r2SCAN gives HfNbAs (Pnma) an intensity reflection coefficient at 450 nm of 49 %, an intensity reflection coefficient at 550 nm of 53 %, an intensity reflection coefficient at 633 nm of 53 % and an intensity reflection coefficient at 650 nm of 53 %.

r2SCAN+rVV10 predicts that FrAmI3 (Cmcm) has a nearest-neighbour bond length d(Am–I) of 3.20 Å and a nearest-neighbour bond length d(Fr–I) of 3.93 Å.